First-principles data

| Formula | System | Functional | Remark | Maxwellian electron-impact ionization rate coefficient at Te = 2 eV [m³/s] | Maxwellian electron-impact ionization rate coefficient at Te = 3 eV [m³/s] | Maxwellian electron-impact ionization rate coefficient at Te = 5 eV [m³/s] | Maxwellian electron-impact ionization rate coefficient at Te = 10 eV [m³/s] |
|---|---|---|---|---|---|---|---|
| gaseous Nb(NtBu)H3 | name: (tert-butylimido)trihydridoniobium | binary-encounter-Bethe (BEB) theory on G0W0 levels//ωB97X-D3(BJ) | not checked against measurements | 5.2e-16 | 4.4e-15 | 2.9e-14 | 1.5e-13 |
| gaseous TaF5(SMe2) | name: (dimethyl sulfide)pentafluorotantalum | binary-encounter-Bethe (BEB) theory on G0W0 levels//ωB97X-D3(BJ) | not checked against measurements | 1.4e-16 | 1.6e-15 | 1.4e-14 | 9.7e-14 |
| gaseous Te(NMe2)(OH) | name: (dimethylamido)(hydroxo)tellurium | binary-encounter-Bethe (BEB) theory on G0W0 levels//ωB97X-D3(BJ) | not checked against measurements | 8.6e-16 | 5.2e-15 | 2.7e-14 | 1.2e-13 |
| gaseous SiMe(OMe) | name: methoxo(methyl)silicon | binary-encounter-Bethe (BEB) theory on G0W0 levels//ωB97X-D3(BJ) | not checked against measurements | 4.7e-16 | 3.1e-15 | 1.8e-14 | 8.5e-14 |
| gaseous Co(MeCp)(chd) | name: (1,3-cyclohexadiene)(methylcyclopentadienyl)cobalt | binary-encounter-Bethe (BEB) theory on Hartree-Fock orbitals with an ωB97M-V threshold | not checked against measurements; its ionization threshold is unsure | 1.3e-15 | 7.9e-15 | 4.2e-14 | 2e-13 |
| gaseous ZnCl2(C2H4) | name: dichloro(ethylene)zinc | binary-encounter-Bethe (BEB) theory on G0W0 levels//ωB97X-D3(BJ) | not checked against measurements | 2.8e-16 | 2.6e-15 | 1.8e-14 | 1e-13 |
| gaseous Cu(hfac)2 | name: bis(hexafluoroacetylacetonato)copper | binary-encounter-Bethe (BEB) theory on G0W0 levels//ωB97X-D3(BJ) | not checked against measurements | 2.8e-16 | 2.9e-15 | 2.5e-14 | 1.7e-13 |
| gaseous GeH2(PMe3) | name: dihydrido(trimethylphosphine)germanium | binary-encounter-Bethe (BEB) theory on G0W0 levels//ωB97X-D3(BJ) | not checked against measurements | 1.3e-15 | 7.5e-15 | 3.7e-14 | 1.6e-13 |
| gaseous SbH2(NHtBu) | name: (tert-butylamido)dihydridoantimony | binary-encounter-Bethe (BEB) theory on G0W0 levels//ωB97X-D3(BJ) | not checked against measurements | 6.5e-16 | 4.8e-15 | 3e-14 | 1.5e-13 |
| gaseous TiCp(OMe) | name: (cyclopentadienyl)(methoxo)titanium | binary-encounter-Bethe (BEB) theory on G0W0 levels//ωB97X-D3(BJ) | not checked against measurements | 1.4e-15 | 7.5e-15 | 3.7e-14 | 1.6e-13 |
| gaseous Ir(CO)(NO) | name: carbonyl(nitrosyl)iridium | binary-encounter-Bethe (BEB) theory on G0W0 levels//ωB97X-D3(BJ) | not checked against measurements | 6.1e-16 | 4e-15 | 2.1e-14 | 9.7e-14 |
| gaseous WOS | name: oxosulfidotungsten | binary-encounter-Bethe (BEB) theory on G0W0 levels//ωB97X-D3(BJ) | not checked against measurements; a ground state's spin is unsure; spin-contaminated | 5.7e-16 | 3.8e-15 | 2.1e-14 | 9.2e-14 |
| gaseous SiMe(NH2) | name: amido(methyl)silicon | binary-encounter-Bethe (BEB) theory on G0W0 levels//ωB97X-D3(BJ) | not checked against measurements | 5.4e-16 | 3.4e-15 | 1.8e-14 | 8e-14 |
| gaseous OsS | name: osmium monosulfide | binary-encounter-Bethe (BEB) theory on G0W0 levels//ωB97X-D3(BJ) | not checked against measurements | 7.8e-16 | 4.9e-15 | 2.4e-14 | 1e-13 |
| gaseous AlCl(OMe) | name: chloro(methoxo)aluminium | binary-encounter-Bethe (BEB) theory on G0W0 levels//ωB97X-D3(BJ) | not checked against measurements | 3.3e-16 | 2.6e-15 | 1.6e-14 | 8.2e-14 |
| gaseous Cr(C2Me2)(CO)4 | name: (2-butyne)tetracarbonylchromium | binary-encounter-Bethe (BEB) theory on G0W0 levels//ωB97X-D3(BJ) | not checked against measurements | 8.4e-16 | 5.4e-15 | 3.2e-14 | 1.7e-13 |